DFT results

| crystal | symmetry | system | lab value | method | result |
|---|---|---|---|---|---|
| LiTlAlF5 | Pc | - | - | r²SCAN | density 5.18 g/cm³; energy above competing phases 49 meV/atom; cohesive energy 4.65 eV/atom |
| NaLuF4 | I41/amd | - | - | r²SCAN | magnetic moment 0.00 μB per atom |
| WO3 | I4/mcm | - | WO3 (P21/c): electronic permittivity 5 (300 K) | r²SCAN | electronic permittivity by r2SCAN 7.97 |
| Mg2VO3 | Imm2 | transition: Curie | - | r2SCAN linear response | Curie-Weiss temperature by linear response -1114 K |
| Y3MgCo4 | Pmm2 | - | - | r²SCAN | magnetic moment 0.74 μB per atom |
| KMgBi | P4/nmm | - | - | r²SCAN | electronic permittivity by r2SCAN 7.97 |
| Tl3TaTe4 | I-43m | - | - | r²SCAN | formation energy -0.40 eV per atom |
| MnFe4F15 | C2/c | - | - | r2SCAN+U | density 3.66 g/cm³; energy above competing phases 1 meV/atom |